HSE06 hybrid DFT predicts that Cd substituting for Ga (16-fold site) in Y7Ga3N2 (space group P2/m) (1 in 6) has a ΔE_sub of 0.6 eV.

r²SCAN+D3(BJ) gives Mg2VI6 (space group P-31m) a largest on-site spin moment of 2.781 μB.

DFT (PBEsol) predicts that a Pb_Y center (site 2 of 2) in Gd₃YO₆ (space group #148) (sublattice concentration 1/4) (remark: doubtful) has a net spin magnetic moment per cell of 83 μB.

r2SCAN meta-GGA gives Sr substituting for Rb (7-fold site) in Rb2LiAsO4 (space group P21) (1 in 8) a calculated largest gap near E_F of 1.771 eV and a calculated energy of the lowest unoccupied state relative to the highest occupied state of 1.037 eV.

DFT (PBEsol) predicts that Mn₂CoAl(110) (space group #99) (t_film = 6.0 Å) (remark: doubtful) has a γ_surf of 2.6 J/m².

MACE-MPA-0+D3(BJ) (machine-learned potential) predicts that Sr₃Ca₃Ga₄P₈ (space group #5) has a formation enthalpy of -0.9 eV atom⁻¹.

r²SCAN+rVV10 predicts that a neutral Iᵢ center in CsCaI₃ (space group #167) (supercell size: 30 atoms, reference: pure elements) (remark: doubtful: it includes the strain energy of another functional's geometry) has an E_f of 0.6 eV.

SevenNet-0 (machine-learned potential) gives the (100) surface of Fe3Al2 (space group Fdd2) (8.6 Å film) (remark: doubtful: the cells may differ in a second way, such as a distortion that only some of them made, so their differences needn't come from the stated change) a γ_surf of 1.8 J/m².

DFT (PBEsol) gives Ru₂PtNiAl₄ (space group #123) an average volume per atom of 13 Å^3/atom.

HISS gives a neutral Pd_Hf center in HfPdNiAl (space group #164) (32-atom simulation cell) a near-Fermi-level density of states (DOS, window half-width ≈ 0.4 eV) of 0.396 states/eV per atom.

SevenNet-0 (machine-learned potential) gives FePt₃Ni₄ (space group #71) an average volume per atom of 13 Å^3/atom.

r2SCAN meta-GGA predicts that the (010) surface of Ba5ZnIn2 (space group Pbam) (7.1 Å film) has a work function Φ of 2.1 eV.